Simulation summary

TaNb3Se2 [C2/m] by r²SCAN => interband part of Im ε(ω) at a photon energy of 0.5 eV 82, interband part of Im ε(ω) at a photon energy of 0.75 eV 51, interband part of Im ε(ω) at a photon energy of 1 eV 40, interband part of Im ε(ω) at a photon energy of 1.25 eV 31, interband part of Im ε(ω) at a photon energy of 1.5 eV 27, interband part of Im ε(ω) at a photon energy of 2 eV 21
C2 S1 Sc4 Sn1 [P-6m2, No. 187] by r²SCAN => interband part of Im ε(ω) at a photon energy of 3 eV 8.7, interband part of Im ε(ω) at a photon energy of 5 eV 8.4
Ir1 Sc1 Y1 Zn1 [F-43m, No. 216] by r²SCAN => interband part of Im ε(ω) at a photon energy of 3 eV 10, interband part of Im ε(ω) at a photon energy of 5 eV 14
Au3 Ga1 Mg4 [P4/mmm, No. 123] by r²SCAN => interband part of Im ε(ω) at a photon energy of 0.5 eV 67, interband part of Im ε(ω) at a photon energy of 0.75 eV 39, interband part of Im ε(ω) at a photon energy of 1 eV 46, interband part of Im ε(ω) at a photon energy of 1.25 eV 34, interband part of Im ε(ω) at a photon energy of 1.5 eV 25, interband part of Im ε(ω) at a photon energy of 2 eV 9.4
N1 Nb3 Pt1 [Cmcm, No. 63] by r²SCAN => interband part of Im ε(ω) at a photon energy of 0.5 eV 96, interband part of Im ε(ω) at a photon energy of 0.75 eV 56, interband part of Im ε(ω) at a photon energy of 1 eV 47, interband part of Im ε(ω) at a photon energy of 1.25 eV 43, interband part of Im ε(ω) at a photon energy of 1.5 eV 34, interband part of Im ε(ω) at a photon energy of 2 eV 30
Al3 Ga4 In1 Sr2 [P-4m2, No. 115] by r²SCAN => interband part of Im ε(ω) at a photon energy of 0.5 eV 29, interband part of Im ε(ω) at a photon energy of 0.75 eV 25, interband part of Im ε(ω) at a photon energy of 1 eV 14, interband part of Im ε(ω) at a photon energy of 1.25 eV 14, interband part of Im ε(ω) at a photon energy of 1.5 eV 24, interband part of Im ε(ω) at a photon energy of 2 eV 31
Zr5Al11 [P4mm] by r²SCAN => interband part of Im ε(ω) at a photon energy of 0.5 eV 48, interband part of Im ε(ω) at a photon energy of 0.75 eV 41, interband part of Im ε(ω) at a photon energy of 1 eV 37, interband part of Im ε(ω) at a photon energy of 1.25 eV 28, interband part of Im ε(ω) at a photon energy of 1.5 eV 26, interband part of Im ε(ω) at a photon energy of 2 eV 27
Al2 Au9 Ca3 [Immm, No. 71] by r²SCAN => interband part of Im ε(ω) at a photon energy of 3 eV 5.5, interband part of Im ε(ω) at a photon energy of 5 eV 5.5
La4GaSiN [Cmcm] by r²SCAN => interband part of Im ε(ω) at a photon energy of 3 eV 10, interband part of Im ε(ω) at a photon energy of 5 eV 6.2
In7 Pt2 Y1 [I4/mmm, No. 139] by r²SCAN => interband part of Im ε(ω) at a photon energy of 0.5 eV 55, interband part of Im ε(ω) at a photon energy of 0.75 eV 37, interband part of Im ε(ω) at a photon energy of 1 eV 33, interband part of Im ε(ω) at a photon energy of 1.25 eV 29, interband part of Im ε(ω) at a photon energy of 1.5 eV 29, interband part of Im ε(ω) at a photon energy of 2 eV 26
Pd2 Sr2 Zn3 [C2/m, No. 12] by r²SCAN => interband part of Im ε(ω) at a photon energy of 3 eV 7.5, interband part of Im ε(ω) at a photon energy of 5 eV 3.8
Pd3AgHg2 [Cmmm] by r²SCAN => interband part of Im ε(ω) at a photon energy of 0.5 eV 43, interband part of Im ε(ω) at a photon energy of 0.75 eV 20, interband part of Im ε(ω) at a photon energy of 1 eV 13, interband part of Im ε(ω) at a photon energy of 1.25 eV 18, interband part of Im ε(ω) at a photon energy of 1.5 eV 18, interband part of Im ε(ω) at a photon energy of 2 eV 14
Sr8Pd3Ag2 [Cmmm] by r²SCAN => interband part of Im ε(ω) at a photon energy of 0.5 eV 54, interband part of Im ε(ω) at a photon energy of 0.75 eV 33, interband part of Im ε(ω) at a photon energy of 1 eV 32, interband part of Im ε(ω) at a photon energy of 1.25 eV 26, interband part of Im ε(ω) at a photon energy of 1.5 eV 16, interband part of Im ε(ω) at a photon energy of 2 eV 8.5
La3 Zn1 [P4/mmm, No. 123] by r²SCAN => interband part of Im ε(ω) at a photon energy of 0.5 eV 55, interband part of Im ε(ω) at a photon energy of 0.75 eV 53, interband part of Im ε(ω) at a photon energy of 1 eV 39, interband part of Im ε(ω) at a photon energy of 1.25 eV 38, interband part of Im ε(ω) at a photon energy of 1.5 eV 29, interband part of Im ε(ω) at a photon energy of 2 eV 22
Bi1 Co1 Ga1 La2 [P4/mmm, No. 123] by r²SCAN+rVV10 => interband part of Im ε(ω) at a photon energy of 0.5 eV 26, interband part of Im ε(ω) at a photon energy of 0.75 eV 20, interband part of Im ε(ω) at a photon energy of 1 eV 14, interband part of Im ε(ω) at a photon energy of 1.25 eV 20, interband part of Im ε(ω) at a photon energy of 1.5 eV 18, interband part of Im ε(ω) at a photon energy of 2 eV 20
Fe1 P1 S1 [P2/m, No. 10] by r²SCAN => interband part of Im ε(ω) at a photon energy of 3 eV 25, interband part of Im ε(ω) at a photon energy of 5 eV 12